First-principles data

PBEsol gives Ti6AuBi in Pm-3 an ω_log of 20.0 meV, a λ_L (clean limit) of 79 nm, a clean-limit coherence length of 926 nm and a λ⟨ω²⟩ of 203 meV².

PBEsol predicts that orthorhombic Ca1 Cu2 in #74 has an ω_log of 13.9 meV and a λ⟨ω²⟩ of 52 meV².

PBEsol predicts that BaSr2 in P-3m1 has an ω_log of 5.3 meV and a λ⟨ω²⟩ of 9 meV².

PBEsol predicts that hexagonal MoP has an ω_log of 28.6 meV and a λ⟨ω²⟩ of 303 meV².